First-principles data

Compound, System, Method, Remark, Result
low-density a-InGaZnO₄ (ρ = 4.75 g/cm³), "O atom (neighbours Ga at 1.82 Å (which has 4 O), In at 2.10 Å (5 O), In at 2.13 Å (6 O)), undefected host, quenched structure no. 2, broadening width 1 eV, energies corrected to reproduce the experimental peak in ZnO", LAK with a full core hole on r2SCAN geometries, not checked against measurements; a learned potential made the glass, "O K-edge absorption intensity at the top of peak 1 of 3 (as a cross section) 0.85 Mb; σ_peak (O K-edge, 2nd of 3 peaks) 0.85 Mb; peak absorption cross section σ_peak at the oxygen K edge (3rd peak out of 3) 0.44 Mb"
"hydroxylated α-cristobalite SiO₂(101) (single silanols, 4.9 OH/nm²)", "C atom (in C2H8GaHfO3; bonded to 3 H and Ga; one of 2 alike) of the adsorbed product of the step Hf-O-H* + GaMe3 → Hf-O-GaMe2* + CH4 (earlier: HfCl4 binds at O-H and loses Cl as HCl, then H2O replaces the grafted group's Cl with OH, releasing HCl (three times)), adsorbate coverage of 0.61 per nm²", HSE06 ΔSCF on r2SCAN+rVV10 geometries, "its lab check passed, but had no case like this; the product may have lower forms", C 1s XPS binding energy referred to the vacuum level of the surface before adsorption and calibrated to a single measured peak 289.26 eV
elementary step CCHCHCHCC* + * → CCHCCHCC* + H* on Ru(101̄5), -, rev-vdW-DF2, "the barrier may be far too high, as the path may not begin at the reactant's lowest pose", "TS C···H distance (bond cleavage) 1.76 Å; imaginary frequency of the transition state (magnitude, rigid slab) 314 1/cm; q_ads(TS), net Bader charge -1.60 e; zero-point energy correction to the forward activation energy -0.20 eV"
amorphous In-Zn-O with In:Zn = 2:1, "O atom (bonded to 4 In; to 3 In without the defect; 3.81 Å from the defect) at an O vacancy (charge +2; the missing O was bonded to 4 In; nearest metals In at 2.0 Å, In at 2.1 Å, In at 2.3 Å, In at 2.6 Å and In at 3.4 Å)", LAK on r2SCAN geometries, such values missed their lab check; a learned potential made the glass, ¹⁷O C_Q 1.30 MHz
amorphous HfO₂ with 6.7×10¹⁴ OH/cm², "reaction MoO2Cl2 → MoO2Cl* + Cl* at a full inhibitor layer of acetylacetone (enol) (bound by Hacac + OH* → C5H7O2* + H2O; 3.3 per nm²), cell footprint 1.19 nm², gas pressure set to 10 Pa", transition-state theory on optB88-vdW//r2SCAN+rVV10, "not checked against measurements; a surface atom is drawn up, over an unknown barrier; from a constrained structure, not a true saddle; one patch of a glass that a learned potential made; the product can fall back, so it assumes a further step that takes 1 s; the top may be a constrained point on the way into the layer; with estimated vibrations", "lg(r_net / s⁻¹) per site, competing pathways excluded, T = 250 °C -10.6; lg(r_net / s⁻¹) per site, competing pathways excluded, T = 400 °C -11.3; lg(r_net / s⁻¹) per site, competing pathways excluded, T = 550 °C -11.7"
"a 4-atom Ru cluster on Si(111), with one CH3 on each top Si atom", "lowest form found, unreacted with the surface", r2SCAN+rVV10, this method missed its lab check; a much lower form may have been missed; rests on an intact structure that is metastable against reacting with the surface, splitting energy into 2-atom + 2-atom adsorbed clusters 4.76 eV
gaseous FeCl2⁺, "sextet, cation of: iron dichloride", ωB97X-D3(BJ), -, zero-point vibrational energy (ZPVE) 0.069 eV
clean α-Al₂O₃(0001) slab, "C atom (bonded to 2 H, N and C; one of 4 alike) of intact adsorbed Zr(NEtMe)4, adsorbate coverage of 0.73 per nm²", HSE06 ΔSCF on r2SCAN+rVV10 geometries, "its lab check passed, but had no case like this", C 1s XPS binding energy referred to the vacuum level of the surface before adsorption and calibrated to a single measured peak 290.61 eV
Mo(110) with 0.9×10¹⁴ cm⁻² F adsorbed on the terrace, "etch step *MoF5 + *F → MoF6(g) (the Mo is an adatom, and takes F from the terrace), 1.12 nm² slab cell", r2SCAN+rVV10, not checked against measurements, desorption energy of the gaseous product from its lowest adsorbed form found 3.39 eV